Task: estimate the r²SCAN+rVV10 result for CsBiMnCl6 (space group P312).
Answer: volume per atom 34.0 Å³ per atom

Task: estimate the r²SCAN result for MgCdSe2 (space group P-4m2).
Answer: κ_L along the highest-κ direction at 300 K (r2SCAN, BTE) 8.04 W/(m K)

Q: What does a photodiode's simulation (drift-diffusion, with HSE06's gap and AMSET on r²SCAN's bands) give for ZnCN2 (space group I-42d)?
A: The photodiode cut-off frequency is 1.35 GHz, the product of 3 dB bandwidth and QE is 1.35 GHz, the photocurrent density at saturation is 64.82 A/cm² and the photodiode quantum efficiency (QE) at 193 nm is 100 %.

Task: estimate the AMSET without the carriers' screening of phonons (r²SCAN's bands fitted to HSE06's, with spin-orbit coupling) result for AgCuCdSiSe4 (space group I-4).
Answer: Fröhlich scattering fraction for electrons in the impurity-free crystal at 600 K 95 %, thermoelectric power factor (PF) anisotropy ratio, best/worst axis, with electron doping optimised for the best axis (AMSET, T = 600 K) 1.2, AMSET power factor at 600 K and optimal electron doping along the most favourable axis 5.5 μW/(cm K²), electrical conductivity σ calculated with AMSET for 10¹⁹ cm⁻³ electron doping at 600 K 206 S/cm and μ_e (n = 10¹⁹ cm⁻³, 600 K, AMSET) 128 cm² V⁻¹ s⁻¹

Task: estimate the HSE06 result for Ge3TeSe2 (space group P3m1).
Answer: computed minimum direct band gap 0.82 eV

In the lab, HfO2 (monoclinic, P21/c) shows a refractive index of 1.88 (film, at 630 nm, sputtered 120 min, 410 nm thick, spectrophotometry).
Q: What does an independent-particle absorption spectrum (r²SCAN, shifted to HSE06's gap) give for monoclinic HfO2 (space group P21/c) (gap: HSE06, wavelength: 589, thickness: 500)?
A: The computed absorption onset offset E_onset − E_g is 0.09 eV, the real part of the complex refractive index at 589 nm is 2.10 and the Δn(589 nm) is 0.075.

Task: estimate the r²SCAN result for BaSr3Ti4O12 (space group P4/mmm).
Answer: clamped-ion permittivity ε_∞ computed with the r2SCAN functional 5.73

Q: What does r²SCAN+rVV10 give for the (0001) surface of In2Sb2Te5 (space group P-3m1)?
A: The specific surface energy is 0.16 J/m².

Task: estimate the r²SCAN result for Zr2Cd (space group I4/mmm).
Answer: incompressibility 86 GPa

Q: What does r²SCANh give for BaZn2O3 (space group Immm)?
A: The ε_∞ is 4.13, the lowest optical phonon frequency at Γ is 93 cm-1 and the maximum phonon frequency ω_max at Γ (with NAC) is 618 cm-1.

Task: estimate the PBEsol result for ScHf2Sb (space group P42/mmc).
Answer: net magnetization 0.00 μB/atom

Q: What does the Boltzmann equation for a metal (r²SCAN, scaled by Ziman's formula, with PBEsol's spin-orbit correction) give for SrRhSn3 (space group I4mm)?
A: The ρ_ph(77 K) from Ziman's resistivity formula is 5.65 μΩ·cm.